PBEsol gives Ca2MgIn3Zn8 in P-4m2 (remark: doubtful: the cell and its end members may not have kept one structure) a mixing energy relative to CaMg2Zn4 and CaIn2Zn4 in the I4/mmm structure of -19.04 meV/atom.